With r2SCAN meta-GGA, we obtain for Ga1 S4 Sc2 in No. 227 a Sc 3d orbital occupancy per atom of 1.7, a Ga 4s orbital occupancy per atom of 1.1, a band center ε_4s − EF of occupied Ga states of -9.13 eV, a Ga 4p orbital occupancy per atom of 1.6, a S 3p orbital occupancy per atom of 4.7 and a band center ε_3p − EF of occupied S states of -4.59 eV.